am-Ga2O3, O atom (bonded to 3 Ga at 1.82 to 1.96 Å), no defects, quench #6 | HSE06 on r2SCAN geometries (remark: such values missed their lab check; a learned potential made the glass) | electric quadrupole coupling constant C_Q of the O-17 nucleus 4.73 MHz
F-terminated Si(100)-(2×1), one F per dimer atom, etch step Br(g) → Br (on its neighbour Si), with the surface's Si-Si parted (the first reaction of Br• near the Si-Si dimer bond of (*Si)2(*SiF)SiF), 1.18 nm² surface cell | rev-vdW-DF2//r2SCAN+rVV10 (remark: r2SCAN+rVV10 missed its lab check on barriers; a barrierless path may exist; a lower path may exist; another bond may react more easily; its electronic state is in doubt; other bonds change too; semilocal DFT tends to lower or remove radicals' barriers; the etchant has already bound at the start; the path was followed in a higher electronic state; the saddle may be that of another motion; without the halogen atom's spin-orbit coupling) | transition state energy with respect to the separated reactants -1.16 eV
adsorbed AlH(CH3)2 on a NiAl(110) surface terminated by aluminum and nickel and already carrying 2.4 acetylacetonate ligands per square nanometer, 1.64 nm² cell, acac: acetylacetonate | rev-vdW-DF2 (remark: this method missed its lab check on clean surfaces; an adsorbed state may be short-lived; the clean surface's cell may differ in width) | ΔE_ads relative to the clean surface (positive = weaker adsorption) 0.19 eV
CH3CH2OH adsorbed on a (110) molybdenum surface already carrying 2.3 acetylacetonate groups per square nanometer, 1.75 nm² cell, acac: acetylacetonate | optB88-vdW//rev-vdW-DF2 (remark: the same calculation in rev-vdW-DF2 missed its lab check on clean surfaces; the layer has a lower arrangement that the search missed; the clean surface's cell may differ in width) | ΔE_ads relative to the clean surface (positive = weaker adsorption) 0.05 eV
amorphous indium gallium zinc oxide with an atomic ratio of In:Ga:Zn = 1:2:1, Ga atom (bonded to 4 O; 3.50 Å from the defect) at an O vacancy holding one H (charge -1; as H on metal; the missing O was bonded to 1 In and 2 Ga; nearest metals Ga at 1.7 Å, Ga at 2.1 Å, Ga at 2.5 Å, In at 3.2 Å and In at 3.4 Å) | DFT (r2SCAN) (remark: not checked against measurements; a learned potential made the glass; metals trap two of the electrons, and in HSE06 such forms are almost never as stable as charge +1; includes a lasting rearrangement of the glass; without the cell's charged background, about 0.2 eV higher per unit of positive charge; with the core hole its sign may differ) | initial-state Ga 1s core-level binding energy shift relative to the Ga average in the defect-free film 0.23 eV | initial-state ΔBE(Ga 1s) vs. the same atom without the defect 0.01 eV
amorphous indium gallium zinc oxide with an atomic ratio of In:Ga:Zn = 2:1:3, O atom (bonded to 2 In, 1 Ga and 1 Zn; 3.97 Å from the defect) at an O vacancy holding two H (charge 0; as two H on metals; the missing O was bonded to 1 Ga and 3 Zn; nearest metals Zn at 1.9 Å, Zn at 2.0 Å, Zn at 2.5 Å, Ga at 3.2 Å and Zn at 3.3 Å) | LAK on r2SCAN geometries (remark: such values missed their lab check; a learned potential made the glass) | electric quadrupole coupling constant C_Q of the O-17 nucleus 2.71 MHz
atomic nitrogen occupying a subsurface interstice of nickel/silicon-terminated NiSi(010), cell axes ordered b < a < c, 5.2 atoms/nm² of N (3 per cell), weakest-bound adatom at its most stable site no deeper than 2.15 Å, remaining adatoms on the surface | BEEF-vdW on rescaled rev-vdW-DF2 geometries (remark: the same calculation in rev-vdW-DF2 missed its lab check on pure metals) | ΔE relative to on-surface N 2.26 eV
hexagonal ZnO (P63mc) with Mo substituting for 6.25% of the Zn atoms (2.6×10²¹ cm⁻³), dopants neutral and periodically arranged, cell fixed at undoped r2SCAN, Wyckoff site symmetry m, no SOC | HSE06 on r2SCAN geometries (remark: not checked against measurements; another form is close in energy, and other methods may prefer it) | calculated centroid of the second-lowest majority-spin impurity band in the band gap, measured from the valence band maximum 2.40 eV | calculated E − E_V at the bottom of the second-lowest majority-spin in-gap impurity band 2.03 eV | calculated top of the second-lowest majority-spin impurity band in the gap above the valence band edge 2.51 eV | filling of the second-lowest spin-majority impurity band within the gap 100 % | Mo weight of the second-lowest majority-spin in-gap impurity band 65 % | proportion of the second-lowest in-gap impurity band localised on the neighbours of Mo (majority spin) 21 %
solid Fe(C9H11O)(C5H5) (C9H11O has SMILES CCCC([O-])=C1C=CC=C1), crystal type: molecular, space group: P212121, formula units per primitive cell: 4 | rev-vdW-DF2 | Fe-C bond length (avg.) 2.036 Å | shortest C···H contact between neighbouring molecules 2.64 Å | shortest O···H contact between neighbouring molecules 2.44 Å | intermolecular d_min(H···H) 2.23 Å | shortest Fe···C contact between neighbouring molecules 4.17 Å
zinc-blende SiGe (F-43m), Hg substitutional on Si, an ordered alloy, charge 0, spin 1, about C3v symmetry, nucleus: Ge with 4 Si at 2.40 to 2.41 Å, 3.83 Å from the atom with the most spin, mean of 6 alike | r2SCAN on HSE06 geometries (remark: the ground state is unsure; the isotropic part lacks core polarization) | isotropic hyperfine coupling A_iso of the ⁷³Ge nucleus -3.51 MHz | ⁷³Ge axial hyperfine parameter b (defined by A∥ = a + 2b) -1.04 MHz
antipolar Pbca-Hf0.25Zr0.75O2 with 6.25% of the host cations replaced by scandium and 1.56% of the oxygen sites left vacant to compensate, no applied stress, one SQS realization with cell contents Zr23Hf7Sc2O63 | DFT (r2SCAN) (remark: not checked against measurements) | calculated E_g (counting any defect levels) 4.01 eV
p(2×2) asymmetric-dimer phase of bare Ge(100), band of the umbrella of CH3 bonded to N (mixed with the antisymmetric deformation of CH3 bonded to N; 8 modes per cell) at the reacting site after the step Hf(NMe2)4 → Hf(NMe2)3* + NMe2*, cell area 1.3 nm² | DFT (PBEsol) (remark: not checked against measurements; another conformer than in r2SCAN+rVV10; the product may have lower forms) | out-of-plane IR intensity per cell 4.8 km/mol